{"compound": "LiLaBi2", "space_group": "P4/nmm, no. 129", "method": "r2SCAN+rVV10", "magnetic moment [μB/atom]": 0.00}
{"compound": "Fe3Cr7O16", "space_group": "P1", "method": "r2SCAN+U", "density [g/cm³]": 5.07, "energy above competing phases [meV/atom]": 27}
{"compound": "Gd2FeOs3", "space_group": "R-3m, no. 166", "method": "DFT (r2SCAN)", "density [g/cm³]": 14.66, "energy above competing phases [meV/atom]": 2, "cohesive energy [eV/atom]": 6.41, "states at Fermi level [per eV per atom]": 0.68}
{"compound": "Al2SeS2", "space_group": "C2/m, no. 12", "method": "hybrid DFT (HSE06)", "calculated least direct gap [eV]": 2.65, "density [g/cm³]": 3.31}
{"compound": "HgAu2Ti4N3", "space_group": "R-3m, no. 166", "method": "DFT (r2SCAN)", "bulk modulus [GPa]": 161}
{"compound": "Cr2GeO5", "space_group": "C2/c, no. 15", "method": "r2SCAN+U", "largest atomic moment [μB]": 2.33, "magnetisation [T]": 0.00, "lead of parallel spins over the best other order [meV per magnetic atom]": -44}
{"compound": "Hg7Ga11Ge7P25", "space_group": "P1, no. 1", "method": "DFT (r2SCAN)", "formation energy [eV/atom]": -0.22}
{"compound": "LaPdAs", "space_group": "P63/mmc, no. 194", "method": "DFT (r2SCAN)", "density [g/cm³]": 7.90, "cohesive energy [eV/atom]": 5.03, "states at Fermi level [per eV per atom]": 0.114}
{"compound": "AgTcF7", "space_group": "P-1", "method": "r2SCAN+rVV10", "density [g/cm³]": 4.43, "energy above competing phases [meV/atom]": 17, "cohesive energy [eV/atom]": 3.76}
{"compound": "LaOsN3", "space_group": "R-3c", "method": "DFT (r2SCAN)", "formation energy [eV/atom]": -0.53}
{"compound": "RbC6F", "space_group": "P-3m1, no. 164", "method": "r2SCAN+rVV10", "formation energy [eV/atom]": -0.66}
{"compound": "NiFe4O8", "space_group": "C2/m, no. 12", "method": "r2SCAN+U", "magnetic moment [μB/atom]": 0.00}